With r2SCAN+rVV10, we obtain for AlN, layered hexagonal, buckling suppressed by constraint, cation-site dopants Be (16.7%) and Ge (16.7%) (zero pressure, one Al$_{32}$Be$_8$Ge$_8$N$_{48}$ SQS) a CN_eff(Al) of 4.3, an average first-shell bond length of Al of 1.919 angstrom, a CN_eff(Be) of 3.1, an average first-shell bond length of Be of 1.781 angstrom, a CN_eff(Ge) of 4.2 and an average first-shell bond length of Ge of 1.891 angstrom.

With DFT-LDA, we obtain for AlN, layered hexagonal, buckling suppressed by constraint, cation-site dopants Mg (8.33%) and Zr (8.33%) (in-plane cell vectors of the wurtzite phase's (0001) plane scaled by 0% biaxial strain, one special quasi-random Al$_{40}$Mg$_4$Zr$_4$N$_{48}$ cell) (remark: not checked against measurements) a lattice parameter a of 3.158 angstrom and a c-axis lattice constant of 4.430 angstrom.

With RPBE on rescaled r2SCAN geometries, we obtain for the B-F pair, with B interstitial and F substituting off-center for Mo, in Mo (space group Im-3m, #229) (pair at 2.26 Å in a cell of 108 lattice sites, no bridging host atoms, 5 Mo in the first shell of B, 5 in that of F) (remark: not checked against measurements; may include binding to the vacancy beside F; the interaction reaches far, so further shells and periodic images may matter) an E$_{bind}$ (> 0 attractive, < 0 repulsive) of 1.709 eV.

Calculations on substitutional As on the Si site in β-Si$_3$N$_4$ (net charge -3, off-centre As in the optimised geometry, akin to an interstitial with an adjacent vacancy) with DFT (PBEsol) yield a minimum principal value of the onsite force-constant tensor Φ$_{ii}$ of the arsenic atom of 6.7 eV/Å², an intermediate principal value of the onsite force-constant tensor Φ$_{ii}$ of the arsenic atom of 13.9 eV/Å² and an on-site IFC of As (stiffest axis) of 22.2 eV/Å².

Calculations on the SiH(NH$_2$)$_2$-H cluster modelling H-rich nitride or polysilazane, with its Si-H bond oxidized by H$_2$O$_2$ in aqueous solution (stepwise oxidative pathway, 1 M etchant, 3 added explicit waters) with ωB97M-V/C-PCM//B3LYP-D4 (remark: this method missed its lab check; the change with temperature is unreliable) yield a lg(k/s⁻¹) per bond from Eyring theory at 80 °C and c(etchant) = 1 mol/L of 0.9.

With HSE06 hybrid DFT, we obtain for the Ge–C complex (Ge$_{Al}$–C$_{N}$) in AlN (charge -1, spin 1/2, about Cs symmetry, nucleus: Al with 4 N at 1.87 to 1.91 Å, 2.95 Å from the atom with the most spin, mean of 2 alike) (remark: this charge is never the stable one; the isotropic part lacks core polarization) an aluminum-27 A-tensor principal value closest to zero of -6.82 MHz, an intermediate-magnitude principal value of the ²⁷Al hyperfine tensor of -11.5 MHz and a largest-magnitude principal value of the ²⁷Al hyperfine tensor of -11.7 MHz.

Calculations on K diffusion via vacancies in IrSi (space group Pnma, #62) (substitutional on the Si site, paired with a Si vacancy, b < a < c setting) with r2SCAN meta-GGA (remark: in the lowest pair an atom of Ir has filled the Si vacancy and left its own site empty) yield a Bader charge of K in the lowest-energy configuration of 0.66 e, a μ(K) in the lowest-energy state of 0 μ_B, a relaxation volume in the lowest-energy state of 5.7 Å³, a shortest K-Ir distance in the lowest-energy state of 2.73 angstrom and a shortest K-Si distance in the lowest-energy state of 3.08 angstrom.

Calculations on an F atom (in F5Mo; bonded to Mo, and to W of the surface; one of 2 alike) of reacted MoF6 (split into F5Mo (on O and W) and F (on W)) on 0.5 ML O(3-fold hollow)/W(110)-(2×1) (coverage 0.88 × 10¹⁴ cm⁻²) with r2SCAN on r2SCAN+rVV10 geometries (remark: other products may be lower) yield a ground-state Bader charge of F of -0.71 e, a net Bader charge of the core-ionized fluorine atom, core-hole charge included of -0.04 e, an extra electrons in the adsorbate's Bader volumes with the core hole relative to the ground state (overestimate of charge transfer) of 0.59 and a max–min spread in initial-state F 1s chemical shifts among like atoms of 0.20 eV.